Au5AgSb [P4/mmm, No. 123] by r2SCAN meta-GGA → formation energy 0.02 eV per atom
NiCu8In5 [Amm2] by DFT (PBEsol) → formation energy 0.05 eV per atom
Sr2Au3ZnGa4 [P-4m2, No. 115] by PET-OMat-S (machine-learned potential) → formation energy -0.54 eV per atom
TaRh2 [Cmmm, No. 65] by RPA@r2SCAN → formation energy -0.60 eV per atom